Computed values

Calculations on a Ti atom (bonded to 1 H at 1.92 Å and 5 N at 2.01 to 2.14 Å; bonded to the added H; in the electrode's outer plane) at H on O's site (1.8 Å into the monoclinic HfO2(010) from the electrode's outer plane) in a stack of monoclinic HfO₂(010) sandwiched between TiN(001) electrodes with r2SCAN ΔSCF (remark: atoms' shifts narrowly missed their lab check; one small model of the interface; the stack has a lower, rebuilt form) yield a Ti 2p core-level shift relative to the same atom in the defect-free structure of -0.32 eV.
Calculations on a wurtzite Al₀.₆₇Sc₀.₃₃N(0001) film sandwiched between Ta-terminated TaN(111) electrodes under short-circuit conditions (8 cation layers thick, ordered alloy with minority cations in zigzag chains, rock-salt TaN strained to match the film, abrupt interfaces, single domain) with HSE06 band edges on the r2SCAN+rVV10 line-up (remark: this method missed its lab check; the electrode is strained by up to 5.4%; a band edge is near the Fermi level in r2SCAN+rVV10, so carriers may spill into the film) yield an n-type Schottky barrier with polarisation pointing away from the interface of 1.14 eV, a φBn at the interface where P points from the film into the electrode of 0.41 eV, an EF − EV at the interface that the polarisation points away from of 2.85 eV and a p-type Schottky barrier with polarisation pointing towards the interface of 3.58 eV.
With PBEsol (partly with r2SCAN force constants) + T-matrix and Boltzmann transport, we obtain for a K substitutional on Ga (K_Ga) in zinc-blende gallium arsenide [#216] (q = -2, K relaxed off-site, no electron–phonon scattering, defect density 1e20 cm⁻³) (remark: the same calculation in r2SCAN missed its lab check on dopants that give free carriers; from a small supercell, whose images affect the defect strongly; rough, as an atom is too loosely held to be harmonic) a κL (300 K, defect mass perturbation only) of 33.8 W/m-K.
Calculations on Ru(10-11) with adsorbed CHCCHCO with detailed balance with unit sticking on rev-vdW-DF2 (remark: this method missed its lab check on binding energies) yield a base-10 logarithm of the desorption rate constant in s⁻¹ at 200 °C of -35.1, a base-10 logarithm of the desorption rate constant in s⁻¹ at 300 °C of -25.4 and a base-10 logarithm of the desorption rate constant in s⁻¹ at 400 °C of -18.7.
With rev-vdW-DF2, we obtain for the band of the antisymmetric deformation of CH3 bonded to N (mixed with the umbrella of CH3 bonded to N; the lower in wavenumber of 2 such; 3 modes per cell) at the reacting site after the step Si-H* + Hf(NEtMe)4 → Si-Hf(NEtMe)3* + HNEtMe on Si(111), with one H on each top Si atom (1.2 nm² cell) (remark: the product may have lower forms) an intensity-weighted band center in the harmonic approximation of 1397 cm⁻¹.
Calculations on an m-Hf₀.₅Zr₀.₅O₂ (111) slab in vacuum (P21/c, 5 cation layers) (ordered in alternate Hf and Zr planes, 2×1 simulation cell, zero adsorbate coverage) with r2SCAN+rVV10 (remark: not checked against measurements) yield a surface energy (mean of both faces) of 1.64 J m⁻², an E_rel (reference: bulk monoclinic P21/c) of 502.5 meV per cation and an absolute vacuum-level difference between the two surfaces of 0.01 eV.
With rev-vdW-DF2//r2SCAN+rVV10, we obtain for the reaction HBr(g) → Br(surface) + 1/2 H2(g) on bare Pt(111) following bromine adsorption, 7.5 × 10¹⁴ cm⁻² Br added (0.80 nm² supercell) (remark: r2SCAN+rVV10 missed its lab check; a rebuilt layer, which a real surface needn't reach; r2SCAN+rVV10's magnetism here may be an artefact) a mean energy of reaction for building up this coverage from zero of -0.80 eV.
With rev-vdW-DF2, we obtain for CH₃NH₂ adsorbed on the Al-terminated RuAl(100) surface (remark: this method missed its lab check on binding energies; the program warned about an electronic state) a harmonic Gibbs free energy of adsorption at 10 Pa and 200 °C of 0.14 eV, a harmonic Gibbs free energy of adsorption at 10 Pa and 300 °C of 0.38 eV and a harmonic Gibbs free energy of adsorption at 10 Pa and 400 °C of 0.62 eV.
Calculations on Si–N bond cleavage in Si(NH₂)₃-NHSi(CH₃)₃ (a cluster model of SiCN) by HF₂⁻ in aqueous solution (associative attack at 1 molar etchant, with 3 more water molecules included explicitly) with LC-ωPBE-D3(BJ)/SMD//B3LYP-D4 (remark: this method missed its lab check; probably overstates the barrier, as another protonated group would leave first; ωB97M-V's Si-N barriers are far below those from measured etch rates) yield an activation free energy at 25 °C (largest rise from the reactants or any earlier minimum) of 42.6 kJ mol⁻¹ and a base-10 logarithm of the per-bond Eyring rate in s⁻¹ at 25 °C and an etchant concentration of 1 mol L⁻¹ of 5.3.
With LAK + Landauer transport, we obtain for the fcc Al(111) / 7 atomic planes of N-terminated rock-salt TaN(111) / fcc Al(111) junction (listed from the bottom up, matched at 16:13:16 surface cells, strained by up to 0.5%, each crystal's close-packed rows turned from the last one's by 14° then 14°, the two leads aligned) (remark: the same calculation in r2SCAN missed its lab check on sharp joins of pure metals; an idealized interface) an AR of 10.6 fΩ m², a mean electron reflectance of 93.6 % and an area-normalised Landauer conductance, G/A of 0.08824 ×10¹⁵ S/m².
With scalar-relativistic r2SCAN, we obtain for an isolated neutral Cr–Au atom pair (lowest-lying electronic state obtained) a HOMO level at 1.3 Å separation of -3.96 eV, a HOMO level at 1.4 Å separation of -3.59 eV, a HOMO level at 1.5 Å separation of -3.85 eV, a HOMO level at 1.6 Å separation of -4.06 eV, a HOMO level at 1.8 Å separation of -4.25 eV and a HOMO level at 2 Å separation of -4.38 eV.
Calculations on the Σ21 (4-21)[11-2] symmetric tilt grain boundary in fcc Al with r²SCAN yield a nearest-neighbour Al–Al spacing (minimum) of 2.57 Å.
With r²SCAN, we obtain for InP (F-43m) with 6.25% of the P atoms replaced by C (1.2×10²¹ cm⁻³) (neutral dopant repeated periodically, cell clamped at the dopant-free r2SCAN+rVV10 lattice, SO coupling ignored) (remark: the same calculation in HSE06 missed its lab check) an increase in the optical gap ΔEg,opt (undoped host, rigid bands, equal hole density) of 0.519 eV, an optical effective mass m*_opt (undoped host, rigid bands, same hole concentration) of 0.540 mₑ and a rigid-band unscreened plasma energy of the pristine host at equal hole density of 1.77 eV.
Calculations on the etch step *NbOF + *F → NbOF2(g) (the Nb is an adatom, and takes F from the terrace) on Nb(110) with 0.8 F per nm² on its terrace (1.23 nm² cell) with r2SCAN+rVV10 (remark: not checked against measurements; the open-shell product is less sure) yield a net reaction energy after product desorption of 5.00 eV and an E_des of the gaseous product of 4.42 eV.
With HSE06-D3(BJ)//r2SCAN+rVV10, we obtain for the ligand transfer F* + SiHCl(CH3)2 → Cl* + SiHF(CH3)2, which hands Cl to a top In atom (originally bonded to 6 F) on InF3(01-12) (1.17 nm² cell) (remark: not checked against measurements) an E_ads before reaction (negative = bound) of -0.51 eV, a reaction energy from the separated reactants to the separated products of -0.74 eV, a reaction energy with products still adsorbed, relative to the separated reactants of -1.22 eV and an E_des of the gaseous product of 0.48 eV.
Calculations on the gas-phase reaction ZnClBr → ZnCl + Br with r2SCAN-D4//PBE0-D3(BJ) yield a bond strength as the dissociation enthalpy at T = 298 K of 374.2 kJ mol⁻¹.
With harmonic transition-state theory on RPBE//rev-vdW-DF2, we obtain for SiClI₃(ads) → SiClI₂(ads) + I(ads) on Si-terminated TaSi₂(10-12) (remark: the surface itself rearranges) a log10 of the reverse rate coefficient in s⁻¹ per surface site at 300 °C, for unit coverages of the reacting species of 1.1.
Calculations on a single W adatom on Rh(100) with RPBE (remark: the same calculation in r2SCAN+rVV10 missed its lab check on metal adatoms; the adatom is metastable, as it's lower once it enters or rearranges the surface) yield an energy of adsorption from the free atom (negative for stable adsorption) of -6.733 eV.
Calculations on the reaction HfCl4 → HfCl3* + Cl* at a full inhibitor layer of butanethiol (bound by BuSH + OH* → C4H9S* + H2O; 3.3 per nm²) on a-HfO₂ slab with 6.7 surface OH per nm² (10 Pa gas pressure, 1.19 nm² cell) with transition-state theory on HSE06-D3(BJ)//r2SCAN+rVV10 (remark: not checked against measurements; an unconfirmed saddle; one patch of a glass that a learned potential made; with estimated vibrations) yield a decadic logarithm of the rate coefficient in s⁻¹ for reaction out of the adsorbed state at 250 °C of 5.2.
With optB88-vdW//rev-vdW-DF2, we obtain for the reaction SiF2I2* → SiFI2* + F* on Si-terminated C49-TiSi2(021) (axes a < c < b) (remark: the same calculation in rev-vdW-DF2 missed its lab check; the path may rise further; only an estimate, as no saddle converged) a forward barrier Ea,fwd, referenced to the adsorbed reactant of 0.60 eV and an ETS relative to the gas-phase reactant of 0.05 eV.
Calculations on an isolated neutral Cd–Te atom pair (lowest-energy electronic solution found, vs. two non-interacting atoms) with scalar-relativistic Hartree-Fock (remark: not checked against measurements) yield a pair potential V(r) at r = 0.8 Å of 716.0 eV, a pair potential V(r) at r = 0.9 Å of 459.9 eV, a pair potential V(r) at r = 1 Å of 294.4 eV, a pair potential V(r) at r = 1.1 Å of 187.2 eV, a pair potential V(r) at r = 1.2 Å of 119.9 eV and a pair potential V(r) at r = 1.3 Å of 77.78 eV.
With r2SCAN+rVV10, we obtain for the polar Pca2₁ phase of ZrO₂ with 12.5 cat.% In and 12.5 cat.% Ta (zero stress, single Zr₂₄In₄Ta₄O₆₄ SQS cell, homogeneous polarization switching with polar and spacer layers interchanged) (remark: not checked against measurements; another path to the same state is lower) a switching barrier Eb of 65.2 meV per formula unit.
With r2SCAN+rVV10, we obtain for a surface Mo atom (bonded to H and 10 Mo; level with the adsorbate-free surface's top heavy atom; one of 3 alike) beside reacted HI (split into I (on Mo) and H (on Mo)) on clean Mo(110) (adsorbed at an areal density of 0.89/nm²) (remark: other products may be lower) an interatomic distance between bonded Mo and H atoms of 2.04 Å, a smallest bond length d(Mo–Mo) of 2.67 Å and a maximum bond distance r_max(Mo–Mo) of 3.15 Å.
Calculations on an O atom (bonded to 1 In, 2 Ga and 1 Zn; 2.80 Å from the defect) at an O vacancy (charge 0; the missing O was bonded to 1 In and 2 Zn; nearest metals In at 1.7 Å, Zn at 1.7 Å, Zn at 2.9 Å, Ga at 3.1 Å and Ga at 3.3 Å) in amorphous InGaZnO₄ with a low mass density of 5.24 g cm⁻³ with HSE06 on r2SCAN geometries (remark: such values missed their lab check; a learned potential made the glass) yield a C_Q(¹⁷O) of -3.49 MHz.
Calculations on the reaction P=O + NH3 → P(NH2)-OH of one molecule with one P=O bond in Si₂₈B₆P₄O₇₅ model of BPSG with three B and two P for every 14 Si (at one 1.46 Å bond picked for a low product, with the attacked P bonded to 4 O, and the double bond's O to 1 P) with transition-state theory on r2SCAN+rVV10 (remark: not checked against measurements; the glass is a bond-switching model; other bonds change too; includes the molecule's move from another atom, where it may react more easily; no tunnelling or back reaction) yield a log10 of the pre-exponential factor in s⁻¹ at 25 °C, including the zero-point contribution of 15.8, a log₁₀ of the elementary-step rate constant in s⁻¹ once the molecule has reached the bond, at 400 °C of -11.2, a log10 of the pre-exponential factor in s⁻¹ at 400 °C, including the zero-point contribution of 14.5, a log₁₀ of the elementary-step rate constant in s⁻¹ once the molecule has reached the bond, at 900 °C of -0.6 and a log10 of the pre-exponential factor in s⁻¹ at 900 °C, including the zero-point contribution of 14.1.
Calculations on an O atom (neighbours Ga at 1.90 Å (which has 4 O), Zn at 1.90 Å (4 O), In at 2.10 Å (6 O), In at 2.47 Å (6 O)) in non-crystalline In–Ga–Zn oxide with [In]:[Ga]:[Zn] = 1:2:1 (quenched structure 3, no defects) with HSE06 ΔSCF on r2SCAN geometries (remark: not checked against measurements; a learned potential made the glass) yield a XPS chemical shift ΔEb of the O 1s level relative to its mean in the defect-free film of -0.14 eV.
With ωB97M-V//ωB97X-D3(BJ), we obtain for gaseous Mo(iPrCp)2H2 (name: dihydridobis(isopropylcyclopentadienyl)molybdenum) (remark: the ion is at best metastable) a molybdenum 4d content of the orbital containing the added electron in the relaxed negative ion of 64 %, a carbon 2p content of the orbital containing the added electron in the relaxed negative ion of 33 % and an rms radius of the added electron's orbital at the anion equilibrium geometry of 2.0 Å.
With RPBE//rev-vdW-DF2, we obtain for adsorbed SiFN(CH₃)₂ on the Ni-terminated (100) surface of δ-Ni₂Si (axis convention b < a < c) (remark: the same calculation in rev-vdW-DF2 missed its lab check) a ΔEf (references: CH₄(g), NH₃(g), SiH₄(g), HF(g), H₂(g)) of 0.13 eV.
Calculations on an Ag substitutional on Si (Ag_Si) in 3C-silicon carbide [#216] with DD-RSH-CAM (remark: this charge state isn't settled) yield a nearest-neighbor Ag-C distance (charge state +2) of 2.13 Å and a displacement of Ag from the lattice site in charge state +2 of 0.01 Å.
Calculations on the complex formed by a Mg substitutional on Ti and a N substitutional on O (Mg_Ti–N_O) in anatase (titanium dioxide) (most favourable atomic arrangement for each defect charge) with HSE (remark: the pair may not be bound; not checked against measurements) yield a ΔE^f (q = -3, EF = Ev, hydrostatic, ΔV/V0 = -1.5%) of 132 meV, a strain-induced shift in formation energy under -2% in-plane biaxial strain on (001), q = -3, EF = E_VBM of 571 meV and a ΔE_form (-1% strain, uniaxial stress ∥ [100], q = -3, EF at VBM, most stable orientation) of 107 meV.
With ωB97X-D3(BJ), we obtain for gaseous CuBr⁺ (doublet, cation of: copper monobromide) a net Hirshfeld charge on the Cu atom of 0.72 e, a net Hirshfeld charge on the Br atom of 0.28 e, a net Hirshfeld spin population at the Cu site of 0.14 and a net Hirshfeld spin population at the Br site of 0.86.
With GGA-PBEsol, we obtain for diffusion of the Al self-interstitial along the Σ5 (310)[001] symmetric tilt grain boundary in CsCl-type IrAl (remark: not checked against measurements) an E_segr vs the same defect in bulk IrAl (<0 = bound) of -7.71 eV.